We ran hybrid DFT (HSE06) on the lanthanum gallium silicide La2GaSi5 [Amm2] and found that its theoretical band gap is 0.00 eV.
When the (10-10) surface of Y3Ni2CuAl3 [P-62m] (6.0 Å film) is calculated with MACE-MPA-0 (machine-learned potential), the surface energy γ is 1.34 J/m².
When a neutral S vacancy defect (VS) in a sheet of hafnium tin sulfide Hf2SnS6 (vs. pure elements, 36 atoms/cell) is calculated with hybrid DFT (HSE06), the defect formation enthalpy ΔH_f is 1.65 eV.
We ran DFT (r2SCAN) on TlThTe2Br [P21/m] and found that its theoretical minimum direct band gap is 1.929 eV.
When Ti-site Ta (TaTi) in hafnium titanium molybdenum silicide HfTiMoSi6 [P2] (1/4 substitution) is calculated with DFT (PBEsol), the density of states within about 0.4 eV of the Fermi energy is 0.286 states/eV per atom.
When a slab cut parallel to the (111) plane of tantalum hydride TaH2 (thickness ~10 Å, N replacing the outermost H atoms) is calculated with MS-B86bl, the work function is 4.96 eV.
When a neutral S vacancy defect (VS) (site 1 of 3) in ordered ZrS1.5Te0.5 [C2/m] (vs. pure elements, 36 atoms/cell) is calculated with PET-OMat-S+D3(BJ) (machine-learned potential), the defect formation enthalpy ΔH_f is 3.37 eV.
When a neutral Cl vacancy (site 1 of 6) in FrBrCl3 [P1] (30-atom cell) is calculated with r²SCAN0, the theoretical widest DOS gap near the Fermi level E_F is 3.523 eV, the theoretical gap between the highest occupied and lowest unoccupied levels is 3.523 eV, the total spin magnetic moment of the cell is 1 μ_B and the maximum local spin moment is 0.441 μ_B.